Cu2CrGaO4 (C2/m), substitutional Co on the Cu site (CoCu), site fraction 1/8 / r²SCAN / total spin magnetic moment of the cell 2 μB / maximum spin magnetic moment on a single atom 2.556 μB
InAl4P4As (Imm2), neutral Al vacancy (VAl) (site 2 of 4), 30-atom host supercell / TM (remark: doubtful: the moment doesn't fit the electron count, so bands are partly filled on this k-mesh) / total spin magnetic moment of the cell 2.19 μB / maximum spin magnetic moment on a single atom 0.247 μB
BaNi4O8 (R-3m), substitutional W on the Ni site (WNi) (site 1 of 2), with 6.25% tungsten / r2SCAN+rVV10 / total spin magnetic moment of the cell 10 μB / maximum spin magnetic moment on a single atom 0.998 μB
Sr2Cu2SSeF2 (P4mm), neutral antisite Cu on the Se sublattice (CuSe), 32-atom host supercell / SOGGA (remark: doubtful) / total spin magnetic moment of the cell 1 μB
wolframite-type InVO4 (P2/c), substitutional Fe on the vanadium site (Fe_V), site fraction 1/4 / PBEsol+SOC / total spin magnetic moment of the cell 2.998 μB / maximum spin magnetic moment on a single atom 2.139 μB / magnitude of the largest atomic orbital magnetic moment 0.006 μB
zincblende MgSe (F-43m), substitutional Rh on the Mg site (RhMg), with 3.7% rhodium / r²SCAN / total spin magnetic moment of the cell 3 μB / maximum spin magnetic moment on a single atom 1.850 μB
Li9NS3 (Pm-3m), substitutional Pb on the Li site (PbLi) (8-fold site), site fraction 1/36 / r²SCAN / total spin magnetic moment of the cell 0.906 μB / maximum spin magnetic moment on a single atom 0.071 μB
Sr2Ta2O7 (C2/m), substitutional N on the O site (NO) (3-fold site), site fraction 1/21 / PBEsol / total spin magnetic moment of the cell 1 μB / maximum spin magnetic moment on a single atom 0.610 μB